DFT results

a-InGaZnO4 (low density, 5.24 g/cc), Ga atom (bonded to 4 O at 1.82 to 1.93 Å), defect-free, quenched sample 3 | LAK on r2SCAN geometries (remark: such values missed their lab check; a learned potential made the glass) | NQCC C_Q for Ga-71 24.5 MHz
diamond-cubic Ge (Fd-3m), vacancy of Ge next to interstitial H, net spin 1 μB at charge 0 and 0 μB at charge -1 | HISS (remark: the spin is unsure; a lower electronic state was found; other motions may carry the capture; such barriers missed their lab check, and real ones can be far lower) | E_b (Marcus), electron capture, q = 0 0.23 eV
fluorinated rutile SnO2(110), with 9.3 F per nm², ligand transfer F* + AlCl(CH3)2 → CH3* + AlFCl(CH3), which hands CH3 to a top Sn atom (originally bonded to 5 O and 1 F), 1.29 nm² cell | r2SCAN+rVV10 (remark: this method missed its lab check on barriers; a barrierless path may exist; a higher saddle may lie on the way; a lower path may exist; its electronic state is in doubt; much of the barrier may be the way back from a partly reacted state; other bonds change too; sensitive to the slab's thickness; the path was followed in a higher electronic state) | reaction barrier with respect to the path's starting point 1.96 eV
thermal ALD of Mo on Mo(110) from Mo((CH3)3CN)2(N(CH3)2)2, then SiH4, doses: 10 Pa for 2 s then 100 Pa for 10 s, with 5 s purges | a mean-field microkinetic model on r2SCAN+rVV10//rev-vdW-DF2 (worse than guessing on published processes) (remark: this model missed its lab check; the model has no sink for the precursor's carbon, so any that stays limits growth; saturation is unsure, as dense layers rebuild the surface; no growth of Mo, with solid Si favoured; that may be false, as this functional puts deposition too far uphill) | net Mo growth per cycle at 100 °C 0.00 atoms/nm² | net Mo growth per cycle at 200 °C 0.00 atoms/nm² | net Mo growth per cycle at 300 °C 0.00 atoms/nm² | net Mo growth per cycle at 400 °C 0.00 atoms/nm²
bare Cu(110) surface, H2 adsorbed, 1.08 nm² cell, gas at 10 Pa | transition-state theory on rev-vdW-DF2//r2SCAN+rVV10 (remark: this method missed its lab check on desorption) | log10 of the fractional coverage of physisorbed or chemisorbed intact molecules in equilibrium with the gas at 250 °C, not counting reactions -9.8
gaseous Mo(EtCp)2H⁺, triplet, cation of: bis(ethylcyclopentadienyl)hydridomolybdenum | r2SCAN-D4//ωB97X-D3(BJ) (remark: a ground state's spin is unsure) | ΔE_elec(singlet − triplet) 0.06 eV
H/Ru(0001) penetration TS, 1.7 H atoms/nm², between its most stable site on the surface and that up to 2.15 Å deep | rev-vdW-DF2 | frozen-host vibration frequency of the hydrogen atom for the softer of its two modes transverse to the path 1443 cm⁻¹ | upper transverse-mode frequency of hydrogen in the rigid-lattice approximation 1446 cm⁻¹
LiRh2Ge (Fm-3m), r2SCAN structure | r2SCAN + Boltzmann transport with a constant mean free path (remark: this method missed its lab check) | low-field Hall coefficient R_0 at T = 295 K 2.99 ×10⁻¹⁰ m³/C
substrate-free MoS2 monolayer with sulfur vacancies on 1/16 of its top-face S sites and adsorbed O3, coverage 0.72 per nm², intact | r2SCAN+rVV10 (remark: at best metastable, as a reacted form is lower in r2SCAN+rVV10) | surface deformation energy 0.89 eV | molecular deformation energy on adsorption 1.04 eV | E_int between the deformed adsorbate and surface -4.31 eV | nonlocal vdW term of the adsorption energy -0.32 eV | adsorption-induced change in zero-point energy 0.06 eV | highest adsorbate harmonic frequency 937 cm⁻¹
the gas-phase ion-pair formation e⁻ + RhCp(C4H6) → Rh(C4H6)⁺ + Cp⁻ + e⁻, ligand: butadiene | B2GP-PLYP-D3(BJ)//ωB97X-D3(BJ) (remark: not checked against measurements) | 0 K thermochemical threshold energy 9.00 eV
amorphous In-Zn-O (In:Zn = 1:3) containing one interstitial O2 molecule, charge -2, as a peroxide ion, with O bonded to Zn at 1.98 Å, Zn at 2.09 Å, Zn at 2.15 Å, and O bonded to Zn at 1.91 Å, Zn at 2.08 Å | r2SCAN meta-GGA (remark: a learned potential made the glass) | O–O bond distance 1.492 Å | ω_max of the defect (harmonic, host fixed) 847 cm⁻¹ | average Bader charge of those O atoms -0.71 e
bare (0001) surface of α-Al2O3, surface Al atom (bonded to 5 O; 1.5 Å below the adsorbate-free surface's top heavy atom) beside intact adsorbed SiHCl3, coverage 0.73 per nm² | r2SCAN ΔSCF on r2SCAN+rVV10 geometries (remark: its lab check passed, but had no case like this; its calibration, in a metal, may not carry over; at best metastable, as a reacted form is lower; a bond of the surface opens) | Al 2p3/2 XPS binding energy referred to the vacuum level of the surface before adsorption and calibrated to a single measured peak 78.91 eV
bare W(110) surface, reaction MoCl5 → MoCl4* + Cl* at a full inhibitor layer of diethyl disulfide (bound by Et2S2 → 2 C2H5S*; 2.7 per nm²), less one molecule per cell,, 1.48 nm² cell | optB88-vdW//r2SCAN+rVV10 (remark: not checked against measurements; the inhibitors move aside, over an unknown barrier) | reaction energy before product desorption, relative to the separated reactants -5.64 eV
beta-Ga2O3, v_Ga–N_O center, charge +3, spin 1/2, on the Ga site with 4 O at a mean 1.84 Å and the O site with 3 Ga at a mean 1.91 Å, about Cs symmetry, nucleus: Ga with 5 O at 1.89 to 2.03 Å, 3.27 Å from the atom with the most spin, mean of 2 alike | DD-PBE0 on HSE06 geometries (remark: the isotropic part lacks core polarization) | A_iso(⁶⁹Ga) 5.56 MHz | ⁶⁹Ga anisotropic hyperfine parameter b (A∥ = a + 2b) 1.32 MHz
cristobalite-like GeSe2 (I-42d), Br_Se defect | DD-RSH-CAM (remark: this method missed its lab check) | trap level E_t − E_v (+1/−1) 1.67 eV | trap depth E_c − E_t (+1/−1) 1.20 eV
In3Te4 (R-3m) | r2SCAN meta-GGA (remark: without dispersion, so weakly bound layers or chains may lie too far apart) | lattice parameter a (hexagonal setting) 4.300 Å | c (hexagonal axes) 42.171 Å
gas-phase reaction In(OEt)3 + H2S → In(OEt)2(SH) + EtOH | ωB97M-V//PBE0-D3(BJ) (remark: not checked against measurements; the reactants first form a complex; the barrier from the reactants' complex may be much higher) | ΔH‡ (298 K), one step, relative to separated reactants -42.6 kJ mol⁻¹ | G_TS − ΣG(separated reactants) at 298 K and 1 bar, one step 5 kJ mol⁻¹ | G_TS − ΣG(separated reactants) at 500 K and 1 bar, one step 39 kJ mol⁻¹ | G_TS − ΣG(separated reactants) at 700 K and 1 bar, one step 72 kJ mol⁻¹
TaN (Fm-3m), in tension along [111], other stresses relaxed | r2SCAN meta-GGA (remark: in r2SCAN the structure is unstable, or nearly so, even before it's strained) | relative change in volume ΔV/V_0 under 30% tensile strain 10.5 % | relative change in volume ΔV/V_0 under 32.5% tensile strain 12.1 % | relative change in volume ΔV/V_0 under 35% tensile strain 13.8 % | relative change in volume ΔV/V_0 under 37.5% tensile strain 15.8 % | relative change in volume ΔV/V_0 under 40% tensile strain 17.7 % | relative change in volume ΔV/V_0 under 42.5% tensile strain 19.7 %
the gas-phase dissociative ionization e⁻ + Zr(SMe)4 → Zr(SMe)3⁺ (rearranged) + SMe + 2 e⁻ | r2SCAN-D4//ωB97X-D3(BJ) (remark: not checked against measurements) | 0 K thermochemical threshold energy 9.82 eV
aqueous [Ca(C4H4O6)(H2O)5], dodecahedral, singlet, ligand bound by 2 alcohol OH and 1 carboxyl O, protonated at coordinated alcohol O ×2; ligand, in any protonation state: L-tartrate | B3LYP-D4/C-PCM with 12 explicit outer waters | mean bond length from Ca to the ligand's alcohol OH 2.500 Å | average Ca–O bond distance for coordinated carboxy groups 2.468 Å | mean Ca–O(aqua) distance 2.486 Å | number of hydrogen bonds donated to outer-sphere water molecules 10 | n_HB accepted from outer-shell waters 8
cobalt replacing one host atom in the outermost plane of the aluminum (111) surface | RPBE on rescaled rev-vdW-DF2 geometries (remark: the same calculation in rev-vdW-DF2 missed its lab check on pure metals; a lower magnetic state may have been missed) | substitution energy relative to bulk Al and ferromagnetic bulk Co -0.28 eV
a Ge dangling bond (backed by two Si and one Ge) near the interface of SiO2 on relaxed Si0.5Ge0.5(001), 1.4 Å into the Si0.5Ge0.5 from interface 1, total charge 0, reaction: Ge• + H2 → Ge-H + H | HSE06 + transition-state theory with a kT/h prefactor (remark: one path at one site in one model; the released atom ends up bonded, not free; an end point may not be fully relaxed; this method missed its lab check) | log10 k_f (k_f in s⁻¹, ZPE-corrected) at 125 °C -2.4 | log10 k_f (k_f in s⁻¹, ZPE-corrected) at 400 °C 4.1 | log10(k_reverse [s⁻¹]) at 125 °C, incl. ZPE 3.2 | log10(k_reverse [s⁻¹]) at 400 °C, incl. ZPE 7.4
tetragonal (P4mm) PbTiO3(001) sandwiched between RuO2-terminated SrRuO3(001) electrodes under short-circuit conditions, 21 cation planes thick, ending in PbO, cubic perovskite SrRuO3 strained to fit the film, abrupt single-domain model, at the interface that the polarization points away from | r2SCAN+rVV10 (remark: not checked against measurements) | areal number density of film O to electrode Ru contacts 6.6 per nm² | length of the shortest contact between oxygen in the film and ruthenium in the electrode 1.93 Å | mean interfacial bond length between film O and electrode Ru 1.93 Å
amorphous indium gallium zinc oxide with an atomic ratio of In:Ga:Zn = 5:1:3, O atom (bonded to 1 In, 1 Ga and 2 Zn; 2.81 Å from the defect) at an O vacancy holding one H (charge -1; as H on metal; the missing O was bonded to 2 In, 1 Ga and 1 Zn; nearest metals In at 1.8 Å, In at 1.9 Å, In at 2.7 Å, In at 3.3 Å and Ga at 3.6 Å) | r2SCAN meta-GGA (remark: such values missed their lab check; a learned potential made the glass; it may ionize in a larger cell; metals trap two of the electrons, and in HSE06 such forms are almost never as stable as charge +1; the sign means little, as η is near 1) | C_Q(¹⁷O) -2.24 MHz | electric field gradient asymmetry parameter 0.96
Σ21 (541)[-111] symmetric tilt grain boundary in diamond-cubic Si | r2SCAN meta-GGA (remark: not checked against measurements) | work of cohesion of the perfect crystal across the grain-boundary planes 3.44 J m⁻²
GaN, gold diffusing interstitially, path: the lowest for long-range travel within one plane, charge +1 | HSE06 hybrid DFT (remark: not checked against measurements) | activation energy for migration 1.02 eV | pressure derivative of the migration barrier, dE_m/dP 1.2 Å^3 | rate of change of the diffusion barrier with equibiaxial tensile strain in the (001) plane -165 meV/% | lowest (signed) strain coefficient of the migration energy among orientations, under uniaxial tension along [100] -107 meV/% | (∂E_m/∂ε)_max over orientations, uniaxial stress along [100], tension positive 40 meV/%
α-cristobalite SiO2(101) with 4.9 single silanols per nm², C atom (bonded to 2 H, O and C; one of 4 alike) of intact adsorbed Ti(OEt)4, coverage 0.61 per nm² | r2SCAN+rVV10 | d_min(C–H) 1.09 Å | longest C–H bond 1.10 Å | C–O bond length 1.43 Å | bond length d(C-C) 1.51 Å | vertical position with respect to the top non-H surface atom prior to adsorption 1.0 Å
the aqueous conversion of [Zn(H3SiO4)(OH)(H2O)4] (octahedral, singlet, ligand bound by 1 O, protonated at O ×3) to [Zn(H3SiO4)(OH)(H2O)3] (trigonal bipyramidal, singlet, ligand bound by 1 O, protonated at O ×3), balanced by liquid water; ligand, in any protonation state: silicate | LC-ωPBE-D3(BJ)/SMD//B3LYP-D4 with no outer waters (remark: not checked against measurements) | ΔG°(25 °C) -8.1 kJ mol⁻¹
wurtzite AlN with Mg on 16.7% of the cation sites and Si on 16.7% of the cation sites, (0001) film at 0% biaxial strain, one quasi-random Al32Mg8Si8N48 cell | r2SCAN+rVV10 (remark: not checked against measurements) | longitudinal bulk acoustic wave velocity along the c axis, open circuit 10.75 km/s
diffusion of the Sc vacancy along the Σ5 (210)[001] symmetric tilt grain boundary in L12 Al3Sc | DFT (PBEsol) (remark: not checked against measurements) | [001] migration barrier 1.77 eV | [1-20] migration barrier 2.40 eV | lowest-direction migration energy relative to bulk -1.75 eV | migration barrier in the easiest direction minus the bulk's, plus the segregation energy -2.03 eV
Ru(CO)2* → Ru(CO)* + CO* on Al-terminated RuAl(100) | optB88-vdW//rev-vdW-DF2 (remark: this method puts whole depositions too far uphill) | reaction energy relative to isolated adsorbed species, without coadsorbate interactions 1.36 eV
gaseous Ru(SiH2Cl)(PhEt)Cl, PhEt: ethylbenzene | ωB97X-D3(BJ) | dipole moment μ 5.83 D